Simulation summary

crystal & symmetry & method & calculated band gap [eV] \\
\hline
rhombohedral Cu3VSeS3 & No. 160 & r2SCAN+rVV10 & 1.11 \\
orthorhombic ordered Hg0.5Cd0.5Sb & No. 19 & hybrid DFT (HSE06) & 0.26 \\
monoclinic BeSnSiO5 & No. 11 & DFT (r2SCAN) & 3.74 \\
rhombohedral TiSnGe2Se6 & No. 146 & r2SCAN+rVV10 & 0.65 \\
Li3SnSb3Te6Se & R3 & hybrid DFT (HSE06) & 0.64 \\
cubic AgCd3 & No. 221 & DFT (r2SCAN) & 0.00 \\
rhombohedral YBi3Mn4O14 & No. 155 & r2SCAN+U & 1.05 \\
K2ZnSiS4 & Fddd & hybrid DFT (HSE06) & 3.88 \\